According to MACE-MPA-0 (machine-learned potential), Ba2ErPO6 (Fm-3m, #225) has a bulk modulus B0 of 132 GPa.
According to BEEF-vdW, L12 TiNi3 (Pm-3m, #221) has a bulk modulus B0 of 183 GPa.